Computed values

Q: What does DFT-HSE06 give for Ge2Sb2Se2S3 [Cm] (remark: doubtful: it includes the strain energy of another functional's geometry)?
A: The enthalpy of mixing ΔH_mix from the Cm end members Ge2Sb2Se5 and Ge2Sb2S5 is 7.209 meV per atom.